Simulation summary

sapphire (Al₂O₃), N at the O position (N_{O}), net spin 0 μB at charge +1 and 1 μB at charge 0 by HISS (remark: the spin is unsure; a lower electronic state was found; one vibration describes it poorly; from an extrapolated curve; such barriers missed their lab check, and real ones can be far lower) -> classical capture barrier from the configuration-coordinate curves (electron capture at charge +1) 0.27 eV
C (Fd-3m), substitutional W atom (W_{C}), net spin 1 μB at charge -1 and 0 μB at charge -2, in a metastable form at charge -1 by r2SCAN meta-GGA (remark: such barriers missed their lab check, and real ones can be far lower) -> classical capture barrier from the configuration-coordinate curves (electron capture at charge -1) 0.97 eV, Marcus capture barrier (electron capture at charge -1) 1.16 eV
monoclinic ZrO2 (P21/c), Nb on Zr's site, net spin 0 μB at charge +1 and 1 μB at charge 0 by HSE06 hybrid DFT (remark: such barriers missed their lab check, and real ones can be far lower) -> classical capture barrier from the configuration-coordinate curves (electron capture at charge +1) 0.09 eV, Marcus capture barrier (electron capture at charge +1) 0.09 eV
beta-Ga₂O₃, H–Fe defect pair (Hᵢ–Fe_{Ga}), on the Ga site with 6 O neighbours at a mean 2.00 Å, net spin 5 μB at charge +1 and 4 μB at charge 0, in a metastable form at charge +1 by r2SCAN meta-GGA (remark: the host also self-traps holes; such barriers missed their lab check, and real ones can be far lower) -> classical capture barrier from the configuration-coordinate curves (hole capture at charge 0) 0.87 eV
anatase TiO2 (I41/amd), vacancy of Ti, net spin 1 μB at charge -3 and 0 μB at charge -4 by r2SCAN meta-GGA (remark: one charge is never the lowest (negative U); such barriers missed their lab check, and real ones can be far lower) -> classical capture barrier from the configuration-coordinate curves (electron capture at charge -3) 0.11 eV
zinc-blende GaP (F-43m), interstitial H, net spin 1 μB at charge 0 and 0 μB at charge -1, in a metastable form at charge -1 by HISS (remark: one charge is never the lowest (negative U); such barriers missed their lab check, and real ones can be far lower) -> classical capture barrier from the configuration-coordinate curves (electron capture at charge 0) 0.14 eV, Marcus capture barrier (electron capture at charge 0) 0.11 eV, Marcus capture barrier (hole capture at charge -1) 2.28 eV
wurtzite GaN (P6₃mc), Sc–Li defect pair (Sc_{Ga}–Li_{Ga}), net spin 2 μB at charge 0 and 1 μB at charge -1 by r2SCAN meta-GGA (remark: the spin is unsure; from an extrapolated curve; such barriers missed their lab check, and real ones can be far lower) -> classical capture barrier from the configuration-coordinate curves (hole capture at charge -1) 0.00 eV, Marcus capture barrier (hole capture at charge -1) 0.00 eV
monoclinic HfO₂, vacancy–S defect pair (v_{O}–S_{O}), on the O site with 3 Hf neighbours at a mean 2.08 Å and the O site with 3 Hf neighbours at a mean 2.08 Å, net spin 1 μB at charge +3 and 0 μB at charge +2, in a metastable form at charge +2 by HISS (remark: it has rearranged away from the named sites; one charge is never the lowest (negative U); the host also self-traps holes; such barriers missed their lab check, and real ones can be far lower) -> classical capture barrier from the configuration-coordinate curves (hole capture at charge +2) 0.06 eV, Marcus capture barrier (hole capture at charge +2) 0.02 eV
2H-AlN, interstitial N (Nᵢ), net spin 1 μB at charge 0 and 0 μB at charge -1 by HSE06 hybrid DFT (remark: such barriers missed their lab check, and real ones can be far lower) -> classical capture barrier from the configuration-coordinate curves (hole capture at charge -1) 1.13 eV, Marcus capture barrier (hole capture at charge -1) 0.41 eV
c-In₂O₃, Te at the O position (Te_{O}), net spin 1 μB at charge +3 and 0 μB at charge +2, in a metastable form at charge +2 by HISS (remark: it has rearranged away from the named sites; one charge is never the lowest (negative U); from an extrapolated curve; such barriers missed their lab check, and real ones can be far lower) -> classical capture barrier from the configuration-coordinate curves (electron capture at charge +3) 0.02 eV
wurtzite ZnO (P6₃mc), H–vacancy defect pair (Hᵢ–v_{Zn}), net spin 1 μB at charge 0 and 0 μB at charge -1 by HISS (remark: such barriers missed their lab check, and real ones can be far lower) -> classical capture barrier from the configuration-coordinate curves (electron capture at charge 0) 0.28 eV, Marcus capture barrier (electron capture at charge 0) 0.39 eV, Marcus capture barrier (hole capture at charge -1) 0.01 eV
zincblende GaAs (F-43m), Zr at the Ga position (Zr_{Ga}), net spin 0 μB at charge +1 and 1 μB at charge 0 by DD-r2SCAN (remark: such barriers missed their lab check, and real ones can be far lower) -> classical capture barrier from the configuration-coordinate curves (electron capture at charge +1) 0.15 eV, Marcus capture barrier (electron capture at charge +1) 0.14 eV